Calculated properties

Within DFT-PBEsol, Mg4S2SeTe [P3m1, no. 156] (+2% biaxial strain in the (0001) plane, other dimensions held) is found to have an average distance from each atom to its closest neighbor of 2.541 angstrom, a shortest center-to-vertex distance in the Mg coordination polyhedron of 2.457 angstrom and a longest Mg bond length in the first coordination shell of 2.839 angstrom.

bismuth thallium fluoride (BiTlF6) [R-3, no. 148] was studied in DFT-PBEsol (remark: doubtful: it relaxed to a cell whose proportions differ from the given one's by over 8%), where its hole effective mass (harmonic mean over directions) equals 1.156 m_0, its shear modulus (VRH average) equals 10.02 GPa, its polycrystalline Young's modulus (Hill) equals 21.39 GPa, its C11 equals 17.74 GPa and its C12 equals -5.32 GPa.

HfZr2Ru4Ge2Si2 [Immm, no. 71] was studied in DFT-r2SCAN, where its electronic density of states near the Fermi level (within about 0.4 eV) equals 0.573 states/eV per atom, its shear modulus (VRH average) equals 87.89 GPa, its polycrystalline Young's modulus (Hill) equals 229.9 GPa, its Poisson's ratio (Hill) equals 0.308, its polycrystalline longitudinal sound velocity equals 5.880 km s⁻¹ and its shear sound speed (polycrystalline) equals 3.098 km s⁻¹.

Within PET-OMat-S (machine-learned potential), YRu2GeC [Cmcm, no. 63] is found to have a formation energy per atom of -0.50 eV atom⁻¹.

GaAl3AsSb3 [P3m1] was studied in r2SCAN-L (remark: doubtful: it includes the strain energy of another functional's geometry), where its formation energy per atom equals -0.28 eV atom⁻¹.

Nb2CoIrNi8 [P-4m2] (-0.8% uniaxial strain along [100]) was studied in optPBE-vdW, where its electronic density of states near the Fermi level (within about 0.4 eV) equals 1.046 states/eV per atom, its spin polarisation in the vicinity of the Fermi level equals -24.69 % and its maximum local spin moment equals 1.418 μ_B.

Within DFT-r2SCAN, tantalum silver aluminum germanide (TaAg2Al2Ge) [I4/mmm, no. 139] is found to have a theoretical density of 8.566 g/cm³, an average distance from each atom to its closest neighbor of 2.810 angstrom, a unit-cell parameter a of 3.973 angstrom, a unit-cell parameter c of 25.70 angstrom and a mean bond length between the Ag site and its 8 nearest neighbours of 2.820 angstrom.

NbWSi2C4 [P3m1, no. 156] was studied in SCAN, where its electronic density of states near the Fermi level (within about 0.2 eV) equals 0.318 states/eV per atom.

Within TASK, Pd2PtAuZn intermetallic [Cmcm, no. 63] is found to have an electronic density of states near the Fermi level (within about 0.2 eV) of 0.511 states/eV per atom.

Within PET-OMat-S (machine-learned potential), Pb6SSe4Te [P3m1, no. 156] is found to have a shear modulus (VRH average) of 22.41 GPa, a polycrystalline Young's modulus (Hill) of 57.34 GPa, a C11 of 71.42 GPa, a C12 of 24.07 GPa, a C13 of 34.47 GPa and a C33 of 60.73 GPa.

Within rev-vdW-DF2, tungsten tantalum telluride (WTaTe4) [Cmm2, no. 35] is found to have a formation energy per atom of -0.17 eV atom⁻¹.

HfTa2SiC4 [P3m1] was studied in DFT-r2SCAN, where its formation energy per atom equals -0.15 eV atom⁻¹.

Within DFT-PBEsol, wurtzite CdSe (+4.5% shear strain between [11-20] and [0001]) is found to have an electron band mass of 0.05 m_0. Experimentally, unstrained CdSe (P63mc) has an electron mass of 0.13 m_e (mean value).

Ga3AlPAs3 [Pmm2] (+3% uniaxial strain along [100]) was studied in DFT-HSE06, where its mean atomic volume equals 22.6 Å^3/atom.

B2 PuSe was studied in vdW-DF2, where its magnetic moment equals 3.00 μ_B/atom.

Within DFT-HSE06, NpH2 [Fm-3m] (+0.8% biaxial strain in the (001) plane) (remark: not the ground state) is found to have a magnetic moment of 1.18 μ_B/atom.

A 2D sheet of Sn3S4Se2 (+0.75% biaxial strain in its plane) was studied in DFT-PBEsol, where its hole effective mass (harmonic mean over directions) equals 0.405 m_0, its strain energy equals 1.117 meV/atom and its mean in-plane 2D stress (positive = tensile) equals 0.635 N/m.

Within TM, MgB2GeO6 [R-3, no. 148] is found to have a calculated E_g of 4.68 eV.

Sn3Si2 [R-3m] was studied in SCAN, where its electronic density of states near the Fermi level (within about 0.2 eV) equals 0.039 states/eV per atom.

Within DFT-r2SCAN, Co5AlCu intermetallic [I4mm, no. 107] (+1.6% biaxial strain in the (001) plane, other dimensions held) is found to have a magnetic moment of 1.18 μ_B/atom.

ytterbium scandium rhodium telluride (YbScRh2Te2) [P-4m2, no. 115] (+1% biaxial strain in the (001) plane) was studied in r2SCAN-L, where its electronic density of states near the Fermi level (within about 0.2 eV) equals 0.588 states/eV per atom, its strain energy equals 2.023 meV/atom and its average in-plane stress (σ_xx + σ_yy)/2 (tensile > 0) equals 1.617 GPa.

rhombohedral Lu6MoO12 [R-3] (-1% uniaxial strain along [0001]) was studied in PET-OMat-S+D3(BJ) (machine-learned potential), where its mean atomic volume equals 12.5 Å^3/atom.

V2MoPb intermetallic [Ama2, no. 40] was studied in WC, where its electronic density of states near the Fermi level (within about 0.2 eV) equals 0.589 states/eV per atom.

Within DFT-HSE06, silver chromium titanium selenide (Ag2Cr2TiSe6) [P-31m, no. 162] is found to have a maximum local spin moment of 3.106 μ_B.